Calculated properties

With r2SCAN meta-GGA, we obtain for Cd2Mg5ZnTe8 (space group Amm2) a mean atomic volume of 33.4 A^3/atom.
With DFT (PBEsol), we obtain for the (100) facet of In5Al (space group Cmmm) (10.1 Å thick film) a theoretical band gap of 0.00 eV.
Calculations on a neutral silicon vacancy defect (v_Si) (site 3 of 7) in Si11C (space group Pmm2) (silicon-rich, 48 atoms/cell) with MS1 (remark: doubtful: it includes the strain energy of another functional's geometry) yield an E_form of 3.64 eV.
With MACE-MPA-0 (machine-learned potential), we obtain for the (10-10) surface of Mg4Pd2Ag3 (space group P-3m1) (15.6 Å film) a surface energy γ of 1.05 J/m².
With PBEsol+SOC, we obtain for the (110) facet of Sc2RuCo (space group P4/mmm) (4.4 Å thick film) a magnetization M of 0.24 μ_B/atom.
With WC, we obtain for Te substituting for S in a sheet of HfS2 (1 in 24) an electron affinity χ of 5.15 eV.
With SOGGA, we obtain for a tantalum-on-niobium substitution (Ta_Nb) in lithium niobite (LiNbO2) (space group R3m) (1 of 13 replaced) (remark: doubtful: it includes the strain energy of another functional's geometry) an energy of substitution of 0.12 eV.
With DFT-LDA, we obtain for the (010) facet of NiCo2Se4 (space group C2/m) (7.1 Å thick film) an average DOS within approximately ±0.2 eV of the Fermi level of 0.812 states/eV per atom.